Simulation summary

Within DFT (r2SCAN), Sc6In2N in Fm-3m is found to have an abs. cross section per particle volume (small sphere in water, 400–700 nm) of 19 μm²/μm³ and an abs. cross section per particle volume (small sphere in water, 700–1350 nm) of 5.0 μm²/μm³.